DFT results

crystal, symmetry, case, functional, remark, result
GeSi7, No. 146, -1% biaxial strain in the (0001) plane, Tersoff (force field), -, volume per atom 18 Å³ per atom
As2Se3, -, freestanding sheet, HSE06@PBE, -, CBM depth below vacuum 4.5 eV
W2SSe3, No. 10, -, PBE+D3(BJ), -, minimum distance from S to its nearest neighbors 2.405 Å; largest S–ligand distance in the first coordination shell 2.413 Å
ZnHg5Te6, P31m, -, PBE, doubtful: it includes the strain energy of another functional's geometry, heat of formation -0.2 eV per atom